Simulation summary

With PBEsol, we obtain for the band of the symmetric C-H stretch of CH3 bonded to N (2 modes per cell) at the reacting site after the step Si-H* + Mo(NtBu)2(NMe2)2 → Si-Mo(NtBu)2(NMe2)* + HNMe2 on H-saturated Si(100)-2×1 (two H per dimer, one on each Si) (simulation cell of 1.2 nm²) (remark: the product may have lower forms) an average bond length for the stretching mode of 1.110 angstrom.

Calculations on F⁻-induced Si–N bond scission in SiF3-NHSiH3 (a cluster representing silicon nitride) in water (2 additional explicit water molecules, 1 M etchant, associative mechanism) with LC-ωPBE-D3(BJ)/SMD//B3LYP-D4 (remark: this method missed its lab check) yield a Gibbs free energy of the fourth transition state (Si-N bond cleavage) relative to the separated reactants at 25 °C of -42.2 kJ mol⁻¹ and a relative free energy of the product complex (PC) at 25 °C, with the sum of the isolated reactants set to zero of -59.1 kJ mol⁻¹.

With r2SCAN with half a core hole, we obtain for the mean spectrum of 8 random O atoms in amorphous In-Ga-Zn oxide (In:Ga:Zn = 2:3:1) (defect-free, quenched sample 1, 1 eV broadening, energy scale calibrated to ZnO's measured peak) (remark: such values missed their lab check; a learned potential made the glass) a X-ray absorption onset E_onset at the O K edge (0.25 Mb criterion) of 532.15 eV, a centre of gravity of the oxygen K-edge X-ray absorption spectrum over 528–548 eV of 538.97 eV, an E_peak (O K-edge XAS, peak 1 of 2) of 535.6 eV and an absorption peak position E_peak at the O K edge (peak 2 of 2) of 538.1 eV.

Calculations on an O atom (neighbours In at 2.04 Å (which has 4 O), In at 2.13 Å (5 O), In at 2.16 Å (6 O)) in low-density amorphous InGaZnO4 (5.53 g/cm³) (defect-free quenched configuration #7, spectral broadening 1 eV, measured ZnO peak used as the energy calibration standard) with LAK with a full core hole on r2SCAN geometries (remark: not checked against measurements; a learned potential made the glass) yield a σ_peak (O K-edge absorption, 1st of 6 peaks) of 0.71 Mb, an oxygen K-edge photoabsorption cross section at peak 2 of 6 of 0.74 Mb, an O K-edge NEXAFS cross section at the 3rd of 6 maxima of 0.62 Mb, an O K-edge XAS peak cross-section (peak 4 of 6) of 0.63 Mb, an O K-edge XAS peak cross-section (peak 5 of 6) of 0.44 Mb and an O K-edge XAS peak cross-section (peak 6 of 6) of 0.46 Mb.